DFT results

r2SCAN + T-matrix and Boltzmann transport predicts that C-site Hf ($\mathrm{Hf_{C}}$) in 4H-silicon carbide [P6$_3$mc] (4H polytype, C(h) site, neutral, Hf relaxed off-site into an interstitial-vacancy-like configuration, defect concentration 1×10²⁰ cm⁻³) (remark: this method missed its lab check) has an average rate of phonon scattering by defects at 2 THz from bond-stiffness changes alone of 0.81 ns⁻¹, an average rate of phonon scattering by defects at 3 THz from bond-stiffness changes alone of 5.7 ns⁻¹, an average rate of phonon scattering by defects at 4 THz from bond-stiffness changes alone of 88 ns⁻¹, an average rate of phonon scattering by defects at 6 THz from bond-stiffness changes alone of 110 ns⁻¹, an average rate of phonon scattering by defects at 8 THz from bond-stiffness changes alone of 210 ns⁻¹ and an average rate of phonon scattering by defects at 12 THz from bond-stiffness changes alone of 150 ns⁻¹.

r2SCAN + T-matrix and Boltzmann transport predicts that interstitial Ni in BN [F-43m] (charge +2, 2 unpaired electrons, no free-carrier scattering, 1e20 defects/cm³) (remark: this method missed its lab check on dopants that give free carriers; the defect's scattering is probably a little low; leaves out scattering by the defect's spin or reorientation; rough, as a distortion around the defect is nearly unstable) has an average rate of phonon scattering by defects at 3 THz from bond-stiffness changes alone of 1.9 ns⁻¹, an average rate of phonon scattering by defects at 4 THz from bond-stiffness changes alone of 7.1 ns⁻¹, an average rate of phonon scattering by defects at 6 THz from bond-stiffness changes alone of 57 ns⁻¹, an average rate of phonon scattering by defects at 8 THz from bond-stiffness changes alone of 270 ns⁻¹, an average rate of phonon scattering by defects at 12 THz from bond-stiffness changes alone of 240 ns⁻¹ and an average rate of phonon scattering by defects at 16 THz from bond-stiffness changes alone of 190 ns⁻¹.

HSE06 (partly with r2SCAN force constants) + T-matrix and Boltzmann transport predicts that O-site P ($\mathrm{P_{O}}$) in α-alumina [R$\bar{3}$c] (charge state +5, off-site P (interstitial–vacancy-like), free-carrier scattering neglected, defect concentration 1×10²⁰ cm⁻³) (remark: the same calculation in r2SCAN missed its lab check on dopants that give free carriers; the defect's scattering is probably a little low) has an average rate of phonon scattering by defects at 2 THz from bond-stiffness changes alone of 5.1 ns⁻¹, an average rate of phonon scattering by defects at 3 THz from bond-stiffness changes alone of 30 ns⁻¹, an average rate of phonon scattering by defects at 4 THz from bond-stiffness changes alone of 180 ns⁻¹, an average rate of phonon scattering by defects at 6 THz from bond-stiffness changes alone of 380 ns⁻¹, an average rate of phonon scattering by defects at 8 THz from bond-stiffness changes alone of 330 ns⁻¹ and an average rate of phonon scattering by defects at 12 THz from bond-stiffness changes alone of 320 ns⁻¹.

r2SCAN + T-matrix and Boltzmann transport gives substitutional S ($\mathrm{S_{Si}}$) in silicon (Si) (q = +1, 1 unpaired spin, defect density 1e20 cm⁻³, without phonon-carrier scattering) (remark: this method missed its lab check on dopants that give free carriers; leaves out scattering by the defect's spin or reorientation) an average rate of phonon scattering by defects at 1 THz from bond-stiffness changes alone of 1.7 ns⁻¹, an average rate of phonon scattering by defects at 1.5 THz from bond-stiffness changes alone of 14 ns⁻¹, an average rate of phonon scattering by defects at 2 THz from bond-stiffness changes alone of 130 ns⁻¹, an average rate of phonon scattering by defects at 3 THz from bond-stiffness changes alone of 160 ns⁻¹, an average rate of phonon scattering by defects at 4 THz from bond-stiffness changes alone of 98 ns⁻¹ and an average rate of phonon scattering by defects at 6 THz from bond-stiffness changes alone of 110 ns⁻¹.

PBEsol (partly with r2SCAN force constants) + T-matrix and Boltzmann transport predicts that As on In's site in bixbyite In2O3 [Ia-3] (S6-symmetric In site, charge +2, no free-carrier scattering, 1e20 defects/cm³) (remark: the same calculation in r2SCAN missed its lab check on dopants that give free carriers; the defect's scattering is probably a little low) has an average rate of phonon scattering by defects at 0.5 THz from bond-stiffness changes alone of 0.012 ns⁻¹, an average rate of phonon scattering by defects at 1 THz from bond-stiffness changes alone of 0.19 ns⁻¹, an average rate of phonon scattering by defects at 1.5 THz from bond-stiffness changes alone of 1.0 ns⁻¹, an average rate of phonon scattering by defects at 2 THz from bond-stiffness changes alone of 3.7 ns⁻¹, an average rate of phonon scattering by defects at 3 THz from bond-stiffness changes alone of 41 ns⁻¹ and an average rate of phonon scattering by defects at 4 THz from bond-stiffness changes alone of 73 ns⁻¹.

PBEsol (partly with r2SCAN force constants) + T-matrix and Boltzmann transport predicts that O-site C ($\mathrm{C_{O}}$) in beta-gallium oxide [C2/m] (three-coordinate oxygen site bonded to two tetrahedral gallium atoms, charge-neutral, carbon displaced from the site on relaxation, 1 × 10²⁰ defects per cm³) (remark: the same calculation in r2SCAN missed its lab check; the longest shear waves are probably too slow) has an average rate of phonon scattering by defects at 1 THz from bond-stiffness changes alone of 0.26 ns⁻¹.

r2SCAN + T-matrix and Boltzmann transport predicts that an interstitial W atom ($\mathrm{W_{i}}$) in carbon (C) [Fd$\bar{3}$m] (defect conc. 1E20/cm³, charge 0) (remark: this method missed its lab check) has an average rate of phonon scattering by defects at 4 THz from bond-stiffness changes alone of 0.41 ns⁻¹, an average rate of phonon scattering by defects at 6 THz from bond-stiffness changes alone of 2.1 ns⁻¹, an average rate of phonon scattering by defects at 8 THz from bond-stiffness changes alone of 7.0 ns⁻¹, an average rate of phonon scattering by defects at 12 THz from bond-stiffness changes alone of 48 ns⁻¹, an average rate of phonon scattering by defects at 16 THz from bond-stiffness changes alone of 210 ns⁻¹ and an average rate of phonon scattering by defects at 24 THz from bond-stiffness changes alone of 170 ns⁻¹.

r2SCAN + T-matrix and Boltzmann transport predicts that In-site Ti ($\mathrm{Ti_{In}}$) in indium gallium zinc oxide (ZnInGaO$_4$) [R3m] (ordered approximant, net defect charge +1 e, 1×10²⁶ defects/m³, e-ph scattering omitted) (remark: this method missed its lab check on dopants that give free carriers; the defect's scattering is probably a little low; the change in the bonds probably reaches beyond the atoms calculated; the real, disordered material conducts heat much less well) has an average rate of phonon scattering by defects at 0.5 THz from bond-stiffness changes alone of 0.0055 ns⁻¹, an average rate of phonon scattering by defects at 1 THz from bond-stiffness changes alone of 0.077 ns⁻¹, an average rate of phonon scattering by defects at 1.5 THz from bond-stiffness changes alone of 0.49 ns⁻¹, an average rate of phonon scattering by defects at 2 THz from bond-stiffness changes alone of 3.0 ns⁻¹, an average rate of phonon scattering by defects at 3 THz from bond-stiffness changes alone of 43 ns⁻¹ and an average rate of phonon scattering by defects at 4 THz from bond-stiffness changes alone of 54 ns⁻¹.

PBEsol (partly with r2SCAN force constants) + T-matrix and Boltzmann transport gives Al on B's site in cubic BAs [F-43m] (neutral, 1e20 defects/cm³) (remark: the same calculation in r2SCAN missed its lab check) an average rate of phonon scattering by defects at 1.5 THz from bond-stiffness changes alone of 0.19 ns⁻¹, an average rate of phonon scattering by defects at 2 THz from bond-stiffness changes alone of 0.68 ns⁻¹, an average rate of phonon scattering by defects at 3 THz from bond-stiffness changes alone of 6.1 ns⁻¹, an average rate of phonon scattering by defects at 4 THz from bond-stiffness changes alone of 90 ns⁻¹, an average rate of phonon scattering by defects at 6 THz from bond-stiffness changes alone of 48 ns⁻¹ and an average rate of phonon scattering by defects at 8 THz from bond-stiffness changes alone of 26 ns⁻¹.

r2SCAN + T-matrix and Boltzmann transport gives Pd on Al's site in wurtzite AlN [P63mc] (neutral, 3 unpaired electrons, 1e20 defects/cm³) (remark: this method missed its lab check; leaves out scattering by the defect's spin or reorientation) an average rate of phonon scattering by defects at 2 THz from bond-stiffness changes alone of 0.29 ns⁻¹, an average rate of phonon scattering by defects at 3 THz from bond-stiffness changes alone of 1.8 ns⁻¹, an average rate of phonon scattering by defects at 4 THz from bond-stiffness changes alone of 8.9 ns⁻¹, an average rate of phonon scattering by defects at 6 THz from bond-stiffness changes alone of 190 ns⁻¹, an average rate of phonon scattering by defects at 8 THz from bond-stiffness changes alone of 88 ns⁻¹ and an average rate of phonon scattering by defects at 12 THz from bond-stiffness changes alone of 72 ns⁻¹.

HSE06 (partly with r2SCAN force constants) + T-matrix and Boltzmann transport gives P-site As ($\mathrm{As_{P}}$) in zinc-blende aluminum phosphide [F$\bar{4}$3m] (defect conc. 1E20/cm³, charge 0) (remark: the same calculation in r2SCAN missed its lab check) an average rate of phonon scattering by defects at 1 THz from bond-stiffness changes alone of 0.00097 ns⁻¹, an average rate of phonon scattering by defects at 1.5 THz from bond-stiffness changes alone of 0.0061 ns⁻¹, an average rate of phonon scattering by defects at 2 THz from bond-stiffness changes alone of 0.027 ns⁻¹, an average rate of phonon scattering by defects at 3 THz from bond-stiffness changes alone of 0.33 ns⁻¹, an average rate of phonon scattering by defects at 4 THz from bond-stiffness changes alone of 2.7 ns⁻¹ and an average rate of phonon scattering by defects at 6 THz from bond-stiffness changes alone of 4.4 ns⁻¹.

r2SCAN + T-matrix and Boltzmann transport gives Si-site Ca ($\mathrm{Ca_{Si}}$) in beta-silicon nitride (1×10²⁰ cm⁻³ of defects in the -2 charge state, neglecting phonon-carrier scattering) (remark: this method missed its lab check on dopants that give free carriers; the defect's scattering is probably a little low; this method makes the pure crystal's conductivity far too high) an average rate of phonon scattering by defects at 2 THz from bond-stiffness changes alone of 9.1 ns⁻¹, an average rate of phonon scattering by defects at 3 THz from bond-stiffness changes alone of 200 ns⁻¹, an average rate of phonon scattering by defects at 4 THz from bond-stiffness changes alone of 200 ns⁻¹, an average rate of phonon scattering by defects at 6 THz from bond-stiffness changes alone of 280 ns⁻¹, an average rate of phonon scattering by defects at 8 THz from bond-stiffness changes alone of 210 ns⁻¹ and an average rate of phonon scattering by defects at 12 THz from bond-stiffness changes alone of 160 ns⁻¹.